amorphous InGaZnO4 cooled from the melt at 3 K/ps, In atom (bonded to 6 O; 2.78 Å from the defect) at interstitial H (charge +1; as a hydroxyl; nearest metals Zn at 2.3 Å, Ga at 2.4 Å, In at 2.5 Å, In at 2.8 Å and Zn at 3.0 Å) by HSE06 on r2SCAN geometries (remark: such values missed their lab check, which had only other elements; a learned potential made the glass; includes a lasting rearrangement of the glass) -> quadrupole coupling C_Q of ¹¹⁵In 173 MHz